Simulation summary

With transition-state theory on rev-vdW-DF2//r²SCAN+rVV10, we obtain for tetraisopropoxohafnium adsorbed on β-Si<sub>3</sub>N<sub>4</sub>(0001) with 6.0 × 10¹⁴ cm⁻² OH and 6.0 × 10¹⁴ cm⁻² NH (1.50 nm² cell) (remark: not checked against measurements; the slab has a lower form) an Arrhenius activation energy for molecular desorption (250 °C) of 1.33 eV, a log10 k<sub>des</sub> (k<sub>des</sub> in s⁻¹) for desorption of the intact molecule at 150 °C of 5.8, a log10 k<sub>des</sub> (k<sub>des</sub> in s⁻¹) for desorption of the intact molecule at 250 °C of 8.9, a log10 k<sub>des</sub> (k<sub>des</sub> in s⁻¹) for desorption of the intact molecule at 350 °C of 10.9 and a log10 k<sub>des</sub> (k<sub>des</sub> in s⁻¹) for desorption of the intact molecule at 450 °C of 12.4.
Calculations on interstitial H in amorphous InGaZnO4 of low density (5.24 g/cm³) with DD-PBE0 (remark: a learned potential made the glass; not checked against measurements; some of its traps are shallow in r2SCAN, and may ionise in a larger cell) yield a standard deviation among sites of the energy of the hydroxyl form with two neighbouring trapped electrons minus that of the hydride form in the -1 charge state of 0.41 eV.
Calculations on a Cl atom (bonded to Al, and to Hf of the surface) of intact adsorbed AlCl3 on OH-terminated amorphous HfO<sub>2</sub> (6.7 OH nm⁻²) (coverage 0.84 per nm²) with HSE06 ΔSCF on r²SCAN+rVV10 geometries (remark: its lab check passed, but had no case like this; one small patch, and a learned potential made the glass; a bond of the surface opens) yield an E<sub>B</sub>(Cl 2p3/2) (adsorbate-free surface E<sub>vac</sub> = 0, calibrated to one experimental line) of 203.77 eV.
With r²SCAN+rVV10, we obtain for the Ru/o-Hf<sub>0.5</sub>Zr<sub>0.5</sub>O<sub>2</sub>/Ru stack in short circuit ((111)-oriented Pca2_1 film, (0001)-oriented metal) (6 cation planes thick, ordered alloy, at -1% biaxial strain, hcp Ru strained to fit the film, abrupt single-domain model, polarization counted from cubic fluorite, at the interface that the polarization points away from) (remark: not checked against measurements) an interfacial O–Ru contact density (O in the film, Ru in the electrode) of 11.3 per nm², a d<sub>min</sub>(O_film–Ru_electrode) of 1.99 Å, a mean interfacial bond length between film O and electrode Ru of 2.20 Å, an interfacial Zr–Ru contact density (Zr in the film, Ru in the electrode) of 18.0 per nm², a d<sub>min</sub>(Zr_film–Ru_electrode) of 2.98 Å and a mean interfacial bond length between film Zr and electrode Ru of 3.46 Å.
With transition-state theory on rev-vdW-DF2//r²SCAN+rVV10, we obtain for the reaction O-H* + benzaldehyde → O-(benzaldehyde·H)* on SiOCH model surface of methylated a-SiO<sub>2</sub> (2.8 Si-CH<sub>3</sub>/nm², 1.4 OH/nm²) (1.45 nm² cell, gas at 10 Pa) (remark: this method missed its lab check on sticking probabilities; a lower, reacted state exists; one patch of a glass that a learned potential made; the slab may have a lower form) an Arrhenius activation energy E<sub>a</sub> with the adsorbed state as initial state, T = 250 °C of 1.46 eV, a log10 of the first-order rate constant for reaction of the adsorbed species, in s⁻¹, at 250 °C of -1.9, a log10 of the backward rate constant (s⁻¹) at 250 °C of 2.2 and a base-10 logarithm of the per-site forward rate in s⁻¹ at 250 °C, assuming no reverse reaction of -8.7.
Calculations on a C atom (in CH3Cl2Si; bonded to 3 H and Si) of reacted SiMeCl3 (split into CH3Cl2Si (on Ir and O) and Cl (on Ir)) on Ir(111) surface with a 1/4 ML (2×2) oxygen overlayer in fcc hollow sites (coverage 0.98 per nm²) with r²SCAN ΔSCF on r²SCAN+rVV10 geometries (remark: its lab check passed, but had no case like this; other products may be lower) yield a C 1s core-electron binding energy (CEBE) from E<sub>F</sub> on a scale anchored to one measured line of 283.72 eV.
Calculations on interstitial Si in B-Ta2O5 [C2/c] with r²SCAN with HSE06 band edges + a polaron self-interaction correction (remark: a lower state may be missing; an unsure finite-size correction; the host's gap is unsure) yield a (4+/3+) thermodynamic transition level above the valence band edge of 3.75 eV and a (4+/3+) thermodynamic transition level below the conduction band edge of 0.99 eV.
With rev-vdW-DF2//r²SCAN+rVV10, we obtain for MoOF4 adsorbed on a full inhibitor layer of acetylacetone (enol) (bound by Hacac → C5H7O2* + ½ H2; 3.4 per nm²), less one molecule per cell, on clean TiN(100) (1.78 nm² cell) (remark: not checked against measurements; its electronic state is in doubt) an E<sub>ads</sub> of the molecule (negative = bound) of -2.81 eV.
Calculations on a C atom (bonded to 2 O and C, and to W of the surface) of intact adsorbed EtCOOH on clean W(110) (coverage 0.88 per nm²) with r²SCAN ΔSCF on r²SCAN+rVV10 geometries (remark: its lab check passed, but had no case like this) yield a C 1s core-electron binding energy (CEBE) from E<sub>F</sub> on a scale anchored to one measured line of 286.43 eV.
With r²SCAN ΔSCF on r²SCAN+rVV10 geometries, we obtain for an S atom (bonded to H and C, and to Al of the surface) of intact adsorbed EtSH on clean AlN(10-10) (coverage 1.08 per nm²) (remark: its lab check passed, but had no case like this; at best metastable, as a reacted form is lower) an E<sub>B</sub>(S 2p3/2) (adsorbate-free surface E<sub>vac</sub> = 0, calibrated to one experimental line) of 169.41 eV.
With LAK ΔSCF on r²SCAN geometries, we obtain for an O atom (neighbours Zn at 1.95 Å (which has 3 O), In at 2.06 Å (4 O), In at 2.12 Å (5 O); 2.58 Å from the defect) at interstitial H (charge -1; as H on metal; nearest metals Zn at 1.6 Å, In at 2.1 Å, In at 2.3 Å, Zn at 2.6 Å and Zn at 3.1 Å) in amorphous In-Zn mixed oxide with a molar In-to-Zn ratio of 1:1 (remark: not checked against measurements; a learned potential made the glass; usually not the lowest form at this charge; includes a lasting rearrangement of the glass; without the cell's charged background, about 0.2 eV higher per unit of positive charge) an O 1s core-level shift (CLS) from the mean O binding energy in the pristine film of -0.34 eV.
With r2SCAN, we obtain for an O atom (neighbours Zn at 2.03 Å (which has 4 O), In at 2.09 Å (5 O), In at 2.12 Å (5 O), In at 2.34 Å (6 O); 2.43 Å from the defect) at an O vacancy (charge +2; the missing O was bonded to 2 In and 2 Zn; nearest metals In at 2.4 Å, Zn at 2.7 Å, In at 2.8 Å, Zn at 3.2 Å and In at 3.6 Å) in a-In–Ga–Zn–O with cation ratio In:Ga:Zn = 2:1:2 (remark: such values missed their lab check; a learned potential made the glass; includes a lasting rearrangement of the glass) an oxygen-17 quadrupolar coupling C_Q of 2.59 MHz and an EFG tensor asymmetry of 0.77.
With r²SCAN+rVV10, we obtain for the (100) crystal face of the non-centrosymmetric orthorhombic Pca2_1 polymorph of Hf<sub>0.5</sub>Zr<sub>0.5</sub>O<sub>2</sub> (polar axis c, with water at a chemical potential of -1.5 eV from a free molecule's energy at 0 K, lowest termination found) (remark: this method missed its lab check) a surface energy of 1.50 J/m².
With DD-PBE0 on HSE06 geometries, we obtain for a defect pair of substitutional B and a Fe interstitial defect in diamond cubic elemental silicon [Fd-3m] (charge +1, spin 2, about Cs symmetry, nucleus: Fe with 1 B at 2.17 Å and 9 Si at 2.44 to 2.87 Å, part of the defect and with the most spin) a local spin population from Voronoi analysis of 2.649 electrons.
Calculations on the gas-phase reaction SiMe3(CH2tBu) → SiMe3 + CH2tBu with a collision-limit estimate on ωB97M-V//PBE0-D3(BJ) (remark: not checked against measurements) yield a log10 of an upper bound on the high-pressure rate constant in s⁻¹ at 200 °C of -21.3, a log10 of an upper bound on the high-pressure rate constant in s⁻¹ at 300 °C of -14.0 and a log10 of an upper bound on the high-pressure rate constant in s⁻¹ at 400 °C of -8.9.
Calculations on an O atom (bonded to 1 In and 3 Zn at 1.88 to 2.31 Å) in a-In–Ga–Zn–O with cation ratio In:Ga:Zn = 2:1:3 (defect-free, quenched sample 1) with r2SCAN (remark: such values missed their lab check; a learned potential made the glass) yield an oxygen-17 quadrupolar coupling C_Q of -3.31 MHz and an EFG tensor asymmetry of 0.70.